Computed values

SevenNet-l3i5 (machine-learned potential) predicts that a neutral aluminum vacancy defect (VAl) in InAlPAs (I2<sub>1</sub>2<sub>1</sub>2<sub>1</sub>) (32-atom cell, from the pure elements) has a defect formation enthalpy ΔH<sub>f</sub> of 3.03 eV.

WC gives a neutral Cu interstitial in YCu3P2 (P-1) (24-atom cell, from the pure elements) (remark: doubtful: it includes the strain energy of another functional's geometry) a defect formation enthalpy ΔH<sub>f</sub> of 2.41 eV.

PET-OMAD-S (machine-learned potential) predicts that a neutral tellurium-on-selenium antisite defect (TeSe) in Mo<sub>2</sub>S<sub>2</sub>SeTe (R3m) (24-atom cell, from the pure elements) (remark: doubtful: it includes the strain energy of another functional's geometry) has a defect formation enthalpy ΔH<sub>f</sub> of 0.66 eV.

r2SCAN+D3(BJ)-ATM predicts that a neutral Zr vacancy in HfZrSe3Te (P-3m1) (36-atom cell, from the pure elements) (remark: doubtful) has a defect formation enthalpy ΔH<sub>f</sub> of 5.26 eV.

vdW-DF-cx predicts that a neutral aluminum vacancy defect (VAl) (next to 3 Cu and 3 Pt) in Pt<sub>2</sub>NiCuAl<sub>6</sub> (P3m1) (30-atom cell, from the pure elements) (remark: doubtful: it includes the strain energy of another functional's geometry) has a defect formation enthalpy ΔH<sub>f</sub> of 1.72 eV.

r2SCAN+D3(BJ)-ATM gives a neutral Cu interstitial in VSbO5 (C2/c) (28-atom cell, from the pure elements) (remark: doubtful: it includes the strain energy of another functional's geometry) a defect formation enthalpy ΔH<sub>f</sub> of 0.48 eV.

N12 predicts that a neutral As vacancy (next to 5 Sc and 1 Ti) in Sc4TiAs5 (I4/m) (40-atom cell, from the pure elements) (remark: doubtful: it includes the strain energy of another functional's geometry) has a defect formation enthalpy ΔH<sub>f</sub> of 2.89 eV.

r2SCAN+D3(BJ)-ATM predicts that a neutral Al vacancy in Cu2InAlO4 (Pmma) (32-atom cell, from the pure elements) (remark: doubtful: it includes the strain energy of another functional's geometry) has a defect formation enthalpy ΔH<sub>f</sub> of 9.87 eV.

HSE gives a neutral Pb vacancy in Pb2CoTeO6 (C2/m) (30-atom cell, from the pure elements) a defect formation enthalpy ΔH<sub>f</sub> of 4.29 eV.

r2SCAN+D4 predicts that the neutral hydrogen interstitial (H<sub>i</sub>) in Mg<sub>2</sub>Cd<sub>5</sub>ZnS<sub>8</sub> (Cm) (32-atom cell, from the pure elements) has a defect formation enthalpy ΔH<sub>f</sub> of 2.35 eV.

GGA-PBEsol gives a neutral iron vacancy defect (VFe) (14-fold site) in Fe<sub>8</sub>Zn (I4/mmm) (27-atom cell, Zn-rich) a defect formation enthalpy ΔH<sub>f</sub> of 1.71 eV.

r2SCAN+SOC gives the neutral hydrogen interstitial (H<sub>i</sub>) in Ta<sub>4</sub>Al<sub>5</sub> (I4/mmm) (27-atom cell, Ta-rich) (remark: doubtful: it includes the strain energy of another functional's geometry) a defect formation enthalpy ΔH<sub>f</sub> of 0.25 eV.

r²SCAN gives a neutral hafnium vacancy defect (VHf) in Ca<sub>3</sub>YHf<sub>2</sub>As<sub>6</sub> (C2/m) (36-atom cell, from the pure elements) a defect formation enthalpy ΔH<sub>f</sub> of 6.85 eV.

r2SCAN-L gives a neutral H interstitial in In7P5Sb2 (P1) (28-atom cell, from the pure elements) (remark: doubtful: it includes the strain energy of another functional's geometry) a defect formation enthalpy ΔH<sub>f</sub> of 1.44 eV.

GGA-PBEsol gives a neutral O vacancy (site 4 of 10) in Li6CuB4O10 (P1, No. 1) (pure-element reservoirs, 42-atom supercell) a defect formation enthalpy ΔH<sub>f</sub> of 4.55 eV.

r²SCAN predicts that a neutral sulfur-on-selenium antisite defect (SSe) (site 1 of 7) in Cd<sub>6</sub>Zn<sub>2</sub>SSe<sub>7</sub> (P3m1) (48-atom cell, from the pure elements) has a defect formation enthalpy ΔH<sub>f</sub> of -0.02 eV.

GGA-PBEsol predicts that a neutral aluminum interstitial (Al<sub>i</sub>) in In<sub>2</sub>Al<sub>4</sub>N<sub>5</sub>As (P3m1) (48-atom cell, from the pure elements) (remark: doubtful) has a defect formation enthalpy ΔH<sub>f</sub> of 2.73 eV.

optB86b-vdW predicts that a neutral phosphorus vacancy defect (VP) (site 2 of 6) in GaAl<sub>6</sub>P<sub>6</sub>As (R3m) (42-atom cell, from the pure elements) (remark: doubtful: it includes the strain energy of another functional's geometry) has a defect formation enthalpy ΔH<sub>f</sub> of 3.50 eV.

mBEEF gives a neutral nitrogen vacancy defect (VN) (site 2 of 2) in Sc<sub>5</sub>GaN<sub>6</sub> (C2/m) (36-atom cell, from the pure elements) (remark: doubtful: it includes the strain energy of another functional's geometry) a defect formation enthalpy ΔH<sub>f</sub> of 3.61 eV.

PET-OMat-S (machine-learned potential) gives a neutral nickel-on-iron antisite defect (NiFe) (next to 7 Fe, 4 Ga and 3 Ni) in Fe<sub>4</sub>NiGa<sub>2</sub> (R-3m) (28-atom cell, from the pure elements) a defect formation enthalpy ΔH<sub>f</sub> of -0.07 eV.

optB88-vdW predicts that a neutral tin-on-palladium antisite defect (SnPd) (site 5 of 5) in TiPd<sub>12</sub>Sn<sub>3</sub> (P4/mmm) (32-atom cell, from the pure elements) (remark: doubtful: it includes the strain energy of another functional's geometry) has a defect formation enthalpy ΔH<sub>f</sub> of 1.82 eV.

GGA-PBEsol gives a neutral chlorine-on-iodine antisite defect (ClI) in NaCuClI (P3m1) (36-atom cell, from the pure elements) a defect formation enthalpy ΔH<sub>f</sub> of -0.17 eV.

DFT-LDA gives a neutral cadmium vacancy defect (VCd) (site 2 of 4) in Cd<sub>4</sub>Zn<sub>3</sub>S<sub>6</sub>Se (R3m) (42-atom cell, from the pure elements) (remark: doubtful: it includes the strain energy of another functional's geometry) a defect formation enthalpy ΔH<sub>f</sub> of 3.95 eV.

PET-OMAD-S+D3(BJ) (machine-learned potential) predicts that a neutral sulfur vacancy defect (VS) (site 1 of 5) in Cd<sub>4</sub>Zn<sub>4</sub>S<sub>5</sub>Te<sub>3</sub> (P3m1) (48-atom cell, from the pure elements) has a defect formation enthalpy ΔH<sub>f</sub> of 2.68 eV.

HSE predicts that a neutral Zn-on-Ir antisite in Ir2AuZn3 (Cmmm) (24-atom cell, from the pure elements) (remark: doubtful: it includes the strain energy of another functional's geometry) has a defect formation enthalpy ΔH<sub>f</sub> of 0.66 eV.

r²SCAN gives a neutral Si vacancy (site 2 of 5) in Sn3Si5 (Pm) (32-atom cell, Sn-rich) a defect formation enthalpy ΔH<sub>f</sub> of 2.13 eV.

HSE gives a neutral oxygen interstitial (O<sub>i</sub>) in Sc<sub>4</sub>CdZnO<sub>8</sub> (F-43m) (28-atom cell, from the pure elements) a defect formation enthalpy ΔH<sub>f</sub> of 1.62 eV.

rev-vdW-DF2 gives a neutral H interstitial in ZrPtSe2Te2 (P-3m1) (24-atom cell, from the pure elements) a defect formation enthalpy ΔH<sub>f</sub> of 0.75 eV.

r2SCAN+D4 gives a neutral actinium vacancy defect (VAc) in K<sub>2</sub>AcLaS<sub>4</sub> (P2/m) (32-atom cell, from the pure elements) a defect formation enthalpy ΔH<sub>f</sub> of 11.05 eV.

mBEEF gives a neutral Fe interstitial in YFe2O4 (C2/m) (28-atom cell, from the pure elements) (remark: doubtful: it includes the strain energy of another functional's geometry) a defect formation enthalpy ΔH<sub>f</sub> of 2.43 eV.

PET-MAD-S 1.6 (machine-learned potential) predicts that a neutral magnesium-on-palladium antisite defect (MgPd) in SrMg<sub>4</sub>Pd<sub>2</sub> (P4<sub>2</sub>/mnm) (28-atom cell, from the pure elements) has a defect formation enthalpy ΔH<sub>f</sub> of 2.02 eV.

r2SCAN+rVV10+SOC predicts that a neutral Mo-on-Ti antisite (site 3 of 3) in Ti5MoZn4 (P4/mmm) (40-atom cell, from the pure elements) (remark: doubtful: it includes the strain energy of another functional's geometry) has a defect formation enthalpy ΔH<sub>f</sub> of 0.39 eV.